First-principles data

compound, space group, method, remark, energy of mixing from Ga3AlP2Sb2 and Ga3AlP2As2 in the Pm structure [meV/atom]
Al2 As1 Ga6 P4 Sb3, Cm, PBEsol+D3(BJ), doubtful: it includes the strain energy of another functional's geometry, 6.037
Al1 As1 Ga3 P2 Sb1, P1, GGA-PBEsol, -, 11.25